Simulation summary

## first intermediate in the aqueous cleavage of the Si-O bond of SiH3-OSiH3 (a cluster model of hydrogen silsesquioxane) by HF, 3 further explicit waters, etchant at 1 mol/L, associative path; at this point: adduct
B3LYP-D4/C-PCM results
Si-O distance (bond to the leaving group): 1.820 Å
Si-F distance (new bond): 1.841 Å
angle between the new bond and the bond to the leaving group: 175 degrees

## first transition state in the aqueous cleavage of the Si-O bond of Si(OH)2F-OSiH3 (a cluster model of SiO2) by HF2⁻ with NH4⁺, 3 further explicit waters, etchant at 1 mol/L, its parts already together, associative path; at this point: Si-F forms and H transfer
B3LYP-D4/C-PCM results
Si-O distance (bond to the leaving group): 1.628 Å
magnitude of the imaginary frequency: 166 cm-1
Si-F distance (forming bond): 2.172 Å
angle between the forming bond and the bond to the leaving group: 83 degrees

## third transition state in the aqueous cleavage of the Si-O bond of Si(OH)F2-OSiH3 (a cluster model of SiO2) by water (helped by HF), 3 further explicit waters, etchant at 1 mol/L, associative path; at this point: H transfer
B3LYP-D4/C-PCM results
Si-O distance (bond to the leaving group): 1.844 Å
magnitude of the imaginary frequency: 525 cm-1

## third transition state in the aqueous cleavage of the Si-O bond of SiF3-OB(OH)2 (a cluster model of borosilicate glass) by water, 3 further explicit waters, in pure water, associative path; at this point: H transfer
B3LYP-D4/C-PCM results
Si-O distance (bond to the leaving group): 1.873 Å
magnitude of the imaginary frequency: 571 cm-1

## fourth transition state in the aqueous cleavage of the Si-O bond of Si(OSiH3)F2-OSiH3 (a cluster model of SiO2) by F⁻ with NH4⁺, 3 further explicit waters, etchant at 1 mol/L, its parts already together, associative path; at this point: Si-O breaks
B3LYP-D4/C-PCM results
Si-O distance (bond to the leaving group): 2.487 Å
magnitude of the imaginary frequency: 68 cm-1

## second transition state in the aqueous cleavage of the Si-O bond of Si(OSi(OH)3)2(OH)-OSi(OH)3 (a cluster model of SiO2) by OH⁻, 3 further explicit waters, etchant at 1 mol/L, associative path; at this point: H transfer
B3LYP-D4/C-PCM results
Si-O distance (bond to the leaving group): 1.771 Å
magnitude of the imaginary frequency: 595 cm-1

## the first intermediate in the aqueous cleavage of the Si-O bond of Si(CH3)(OH)2-OH (a cluster model of a low-k organosilicate) by HF, 3 further explicit waters, etchant at 1 mol/L, associative path; at this point: adduct
B3LYP-D4/C-PCM results
Si-O distance (bond to the leaving group): 1.772 Å
Si-F distance (new bond): 1.780 Å
angle between the new bond and the bond to the leaving group: 172 degrees

## the fourth transition state in the aqueous cleavage of the Si-O bond of SiF3-OSi(OH)3 (a cluster model of SiO2) by HF2⁻, 3 further explicit waters, etchant at 1 mol/L, associative path; at this point: Si-O breaks
B3LYP-D4/C-PCM results
Si-O distance (bond to the leaving group): 3.148 Å
magnitude of the imaginary frequency: 44 cm-1

## second intermediate in the aqueous cleavage of the Si-O bond of Si(OSiH3)F2-OSiH3 (a cluster model of SiO2) by NH2OH (by its O), 3 further explicit waters, etchant at 1 mol/L, associative path; at this point: adduct
B3LYP-D4/C-PCM results
Si-O distance (bond to the leaving group): 1.732 Å

## the first transition state in the aqueous cleavage of the Si-O bond of Si(OSiH3)3-OH (a cluster model of SiO2) by F⁻ with NH4⁺, 3 further explicit waters, etchant at 1 mol/L, its parts already together, associative path; at this point: Si-F forms
B3LYP-D4/C-PCM results
Si-O distance (bond to the leaving group): 1.648 Å
magnitude of the imaginary frequency: 142 cm-1
Si-F distance (forming bond): 2.226 Å
angle between the forming bond and the bond to the leaving group: 83 degrees

## transition state of the gas-phase ligand exchange Cu(acac)2 + SiH2Cl2 → CuH(acac) + SiHCl2OC(CH3)(CHC(CH3)(O)), doublet path; acac: acetylacetonate
ωB97X-D3(BJ) results
Si-O distance (forming bond): 1.92 Å
Si-O Mayer bond order (forming bond): 0.65

## the first intermediate in the aqueous cleavage of the Si-O bond of SiF2-O in the ring SiF2O(SiH2O)2 (a cluster model of strained SiO2) by H3PO4, 3 further explicit waters, etchant at 1 mol/L, associative path; at this point: adduct
B3LYP-D4/C-PCM results
Si-O distance (bond to the leaving group): 1.752 Å

## second reaction intermediate of Si-O bond breaking in the wet etching of SiO₂ by aqueous HF₂⁻ (cluster model Si(OSiH₃)₃-OSiH₃), 3 further explicit waters, etchant at 1 mol/L, associative path; at this point: adduct
B3LYP-D4/C-PCM results
Si-O distance (bond to the leaving group): 1.876 Å
Si-F distance (new bond): 1.710 Å
angle between the new bond and the bond to the leaving group: 178 degrees

## first intermediate in the aqueous cleavage of the Si-O bond of Si(OH)3-OHf(OH)3 (a cluster model of a silicate of Hf) by water (helped by H3PO4), 3 further explicit waters, etchant at 1 mol/L, associative path; at this point: adduct
B3LYP-D4/C-PCM results
Si-O distance (bond to the leaving group): 1.660 Å

## the intermediate in the aqueous cleavage of the Si-O bond of Si(CH3)(OH)2-OSiH3 (a cluster model of a low-k organosilicate) by water (helped by H2PO4⁻), 3 further explicit waters, etchant at 1 mol/L, associative path; at this point: adduct
B3LYP-D4/C-PCM results
Si-O distance (bond to the leaving group): 1.835 Å

## intermediate formed during Si–O scission of the SiO₂ model cluster Si(OSiH₃)F₂-OSiH₃ by aqueous HF, no further explicit waters, etchant at 1 mol/L, associative path; at this point: adduct
B3LYP-D4/C-PCM results
Si-O distance (bond to the leaving group): 1.969 Å

## sixth transition state in the aqueous cleavage of the Si-O bond of SiF3-OSi(NH2)3 (a cluster model of silicon oxynitride) by water (helped by H3PO4), 3 further explicit waters, etchant at 1 mol/L, associative path; at this point: Si-O breaks
B3LYP-D4/C-PCM results
Si-O distance (bond to the leaving group): 2.352 Å
magnitude of the imaginary frequency: 59 cm-1

## third intermediate in the aqueous cleavage of the Si-O bond of SiF3-OB(OH)2 (a cluster model of borosilicate glass) by H3PO4, 3 further explicit waters, etchant at 1 mol/L, associative path; at this point: adduct
B3LYP-D4/C-PCM results
Si-O distance (bond to the leaving group): 1.917 Å

## second intermediate in the aqueous cleavage of the Si-O bond of Si(OH)3-OSiH3 (a cluster model of SiO2) by HF2⁻ with NH4⁺, 3 further explicit waters, etchant at 1 mol/L, its parts already together, associative path; at this point: adduct
B3LYP-D4/C-PCM results
Si-O distance (bond to the leaving group): 1.916 Å
Si-F distance (new bond): 1.686 Å
angle between the new bond and the bond to the leaving group: 178 degrees

## the second intermediate in the aqueous cleavage of the Si-O bond of Si(OH)F2-OSiH3 (a cluster model of SiO2) by HF with H3O⁺, 3 further explicit waters, etchant at 1 mol/L, its parts already together, associative path; at this point: adduct
B3LYP-D4/C-PCM results
Si-O distance (bond to the leaving group): 1.838 Å

## second transition state in the aqueous cleavage of the Si-O bond of Si(OH)F2-OH by F⁻, 3 further explicit waters, etchant at 1 mol/L, associative path; at this point: Si-O forms
B3LYP-D4/C-PCM results
Si-O distance (bond to the leaving group): 1.716 Å
magnitude of the imaginary frequency: 98 cm-1
Si-O distance (forming bond): 2.470 Å
angle between the forming bond and the bond to the leaving group: 81 degrees

## first intermediate in the aqueous cleavage of the Si-O bond of Si(OH)3-OSiH3 (a cluster model of SiO2) by water, 3 further explicit waters, in pure water, associative path; at this point: adduct
B3LYP-D4/C-PCM results
Si-O distance (bond to the leaving group): 1.696 Å

## second transition state in the aqueous cleavage of the Si-O bond of SiF2-O in the ring SiF2O(SiH2O) (a cluster model of strained SiO2) by HF, 3 further explicit waters, etchant at 1 mol/L, associative path; at this point: Si-F forms and 2 H transfers
B3LYP-D4/C-PCM results
Si-O distance (bond to the leaving group): 1.740 Å
magnitude of the imaginary frequency: 254 cm-1
Si-F distance (forming bond): 2.148 Å
angle between the forming bond and the bond to the leaving group: 86 degrees

## the second transition state in the aqueous cleavage of the Si-O bond of Si(OSiH3)2Cl-OSiH3 (a cluster model of SiO2) by water, 3 further explicit waters, in pure water, associative path; at this point: H transfer
B3LYP-D4/C-PCM results
Si-O distance (bond to the leaving group): 1.722 Å
magnitude of the imaginary frequency: 478 cm-1